[PW6B95-D3(BJ)//ωB97X-D3(BJ)] gas-phase abstraction Al(CH3CH(CH3)O)(CH3)2 + NH2 → Al(CH3CH(CH3)O)(CH2)(CH3) + NH3: 298 K reaction enthalpy = -31.6 kJ/mol
[LDA on rescaled PBEsol geometries] Ti (P63/mmc), (0 1 -1 11)-oriented surface, vicinal to (0001), no surface reconstruction (remark: not checked against measurements): E_surf = 2.31 J/m2
[LC-ωPBE-D3(BJ)/SMD//B3LYP-D4] the aqueous oxidation of the Si-Si bond of SiF3-SiH3 (a cluster model of silicon) by ClO⁻, 3 further explicit waters, etchant at 1 mol/L, multistep oxidation (remark: this method missed its lab check; no saddle was found, so a constrained structure stands in for it): G(TS1) − G(separated reactants) for Si–O bond formation with H transfer at 25 °C = 44.2 kJ/mol
[rev-vdW-DF2] SiO2 (amorphous, surface OH: 4.1 nm⁻²), band of the bend of OH bonded to Si (the lower in wavenumber of 2 such; 2 modes per cell) at the reacting site before the step O-H* + O-HfCl3* → (O)2HfCl2* + HCl (earlier: HfCl4 binds at O-H and loses Cl as HCl), 1.5 nm² supercell (remark: such values missed their lab check in r2SCAN+rVV10; one small patch, and a learned potential made the glass): ω_harm (intensity-weighted mean) = 855 cm⁻¹
[HSE06 on r2SCAN geometries] amorphous In-Ga oxide (In:Ga = 3:1), O atom (of a hydroxyl; neighbours In at 2.29 Å (which has 6 O), In at 2.40 Å (6 O), In at 2.44 Å (6 O); H at 0.981 Å; 0.98 Å from the defect) at interstitial H (charge +1; as a hydroxyl; nearest metals In at 2.5 Å, In at 2.7 Å, In at 2.9 Å, In at 3.2 Å and In at 3.3 Å) (remark: such values missed their lab check; a learned potential made the glass): ¹⁷O C_Q = -5.60 MHz, EFG asymmetry parameter η = 0.54
[HSE06] hexagonal La2O3, substitutional Au impurity at the La site (Au_La): d_min(Au–O), q = +4 = 2.04 Å, Au displacement from the ideal lattice site, charge state +4 = 0.21 Å, d_min(Au–O), q = +3 = 1.98 Å, Au displacement from the ideal lattice site, charge state +3 = 1.11 Å, d_min(Au–O), q = +2 = 1.98 Å, Au displacement from the ideal lattice site, charge state +2 = 1.09 Å
[r2SCAN] 4H-SiC (P63mc), Cl on C's site next to P on C's site, in its lowest form at each charge (remark: the pair may not be bound; not checked against measurements): relaxation volume at charge +1, Fermi level at the top of the valence band = 25.4 Å³, relaxation volume for q = +1, EF at the CBM = 25.8 Å³, strain derivative of the defect formation energy, dE_f/dε, for biaxial tension in the (001) plane, q = +1, EF at the VBM = -674 meV/%, minimum ∂E_form/∂ε over orientations, uniaxial tension along [100] with lateral relaxation, charge state +1, Fermi level at Ev = -305 meV/%, upper limit over orientations of the formation energy vs. tensile strain slope, uniaxial stress along [100], charge +1, Fermi energy at the valence band edge = -243 meV/%
[LDA] Zn-substituted perovskite CaTiO3 (1 Zn on Ca sites per 8 formula units), zero stress, Pm, pseudocubic a ≤ b ≤ c, monodomain, 0 K, clamped (remark: the same calculation in r2SCAN+rVV10 missed its lab check; the perovskite cell's tilts and polarity may come from its cation order; the cell is polar, so this may be a frozen ferroelectric's response; r2SCAN+rVV10 overestimates undoped CaTiO3's permittivity): dielectric constant along a between fields of ±1 MV/cm = 100, field-induced polarization along a at 1 MV/cm (stiffer sense) = 7.50 μC/cm2, energy storage density at 1 MV/cm along the a axis, in the stiffer sense = 3.50 J/cm³, dielectric polarisation induced along a by a 1 MV cm⁻¹ field in the higher-permittivity sense = 10.06 μC/cm2, stored energy density ∫E dP from 0 to 1 MV/cm along a, in the softer sense = 5.11 J/cm³